First-principles data

formula, symmetry, system, functional, result
CoNiFeCu, "Pmm2, #25", -, DFT-PBEsol, a 2.458 Å; length of lattice vector b 8.039 Å; length of lattice vector c 4.370 Å; density ρ 9.116 g/cm^3; average distance from each atom to its closest neighbor 2.447 Å; shortest bond length from Cu to its first coordination sphere 2.445 Å
In5AlP5Sb, "Pmm2, #25", under uniaxial strain of +1% in the [100] direction, MACE-MPA-0 (machine-learned potential), energy difference ΔE with respect to the unstrained lattice 0.610 meV/atom; uniaxial tensile stress (negative in compression) 0.725 GPa
Zn3Bi2, "P-3m1, #164", -, MACE-MPA-0 (machine-learned potential), elastic modulus C44 15.33 GPa; ν_VRH 0.375; polycrystalline longitudinal elastic wave velocity v_l 2.683 km/s; v_t (polycrystal) 1.200 km/s; elastic-constant Debye temperature T_D 138.2 K
C18H12N4, "P-1, #2", -, PBEsol+D3, calculated E_g^dir 1.497 eV
InGa5Al2P2As6, "Fmm2, #42", (001) in-plane biaxial strain of -4.5%, DFT-PBEsol, V/N 22 Å³ per atom
BeZn3TeS3, "Ima2, #46", -, r²SCAN0, optical absorption threshold at 10 per micron 5.021 eV; reflectivity at 589 nm 16.23 %; refractive index n (λ = 589 nm) 2.349; imaginary part of the refractive index at 589 nm 0.000; refractive index n (λ = 193 nm) 3.357; imaginary part of the refractive index at 193 nm 1.040
Pu3Ge, "P4mm, #99", -, hybrid DFT (HSE06), calculated energy band gap 0.0 eV
In3AlAs2Sb2, "P-4m2, #115", at the lattice parameters of In3AlP2Sb2, hybrid DFT (HSE06), average distance from each atom to its closest neighbor 2.613 Å; average As-site bond length (4 nearest neighbors) 2.551 Å